Simulation summary

InHS (P-1, No. 2), substitutional Sb on the S site, site fraction 1/8 by LDA -> total magnetic moment per cell 0.966 μ_B, maximum spin magnetic moment on a single atom 0.300 μ_B
magnesium aluminum selenide (MgAl2Se4) (P-42m, No. 111), neutral vacancy on the Mg sublattice, 28 atoms per supercell by r2SCAN -> total magnetic moment per cell 2 μ_B, maximum spin magnetic moment on a single atom 0.307 μ_B
K3ReC4N4O2 (P-1, No. 2), substitutional B on the C site (site 1 of 2), site fraction 1/8 by r2SCAN -> total magnetic moment per cell 1 μ_B, maximum spin magnetic moment on a single atom 0.288 μ_B
strontium molybdenum oxide (SrMoO4) (C2/c, No. 15), substitutional Zr on the Mo site, site fraction 1/4 by PBEsol (remark: doubtful: it relaxed to a cell whose proportions differ from the given one's by over 8%) -> total magnetic moment per cell 2 μ_B, maximum spin magnetic moment on a single atom 0.323 μ_B